Simulation summary

α-oxygen (O), at 6 GPa by MN15-L → largest local magnetic moment (spin contribution) 0.839 μ_B
monoclinic Li₂CrOF₅ in Cm, using the Li₂MoOF₅ cell parameters by DFT-HSE06 → largest local magnetic moment (spin contribution) 1.043 μ_B
FrOsF6 in R-3 by SCAN+rVV10 → largest local magnetic moment (spin contribution) 2.249 μ_B
Mn2VO4 in C2/m, on the lattice of Zn2VO4 by DFT-r2SCAN → largest local magnetic moment (spin contribution) 4.030 μ_B
Li3UO4 in I4/mmm by PBEsol+U → largest local magnetic moment (spin contribution) 0.812 μ_B
rhombohedral Na₃MnH₆ in R3̄, ε_biax = -3.6% in the (112̄0) plane, all other strains zero by DFT (LDA) → largest local magnetic moment (spin contribution) 2.327 μ_B
MnZrF6 in R-3 by TASK → largest local magnetic moment (spin contribution) 4.716 μ_B
monoclinic VF₂Cl₂ in P2/c, at 3 GPa by MS1 (remark: doubtful: the run may have ended in a false, metastable or unconverged electronic or spin state) → largest local magnetic moment (spin contribution) 1.021 μ_B
monoclinic CuNiGe₃O₈ in Cm, (100) biaxial strain, ε = -2.25% by PBEsol+U → largest local magnetic moment (spin contribution) 1.774 μ_B
tetragonal manganese sulfide in I4̄m2 by vdW-DF-cx+U → largest local magnetic moment (spin contribution) 4.545 μ_B [experimental value: MnS (α, Fm-3m): ordered moment = 5 μB (for Mn, 4.2 K)]
tetragonal CsLiMnTe₂ in I4̄m2, (001) biaxial strain, ε = -0.8% by MS-B86bl (remark: not the ground state) → largest local magnetic moment (spin contribution) 4.398 μ_B, strain energy per atom 0.551 meV per atom, avg. in-plane stress (+ = tension) -0.329 GPa
monoclinic CoFBr in P2₁/m by HISS → largest local magnetic moment (spin contribution) 2.694 μ_B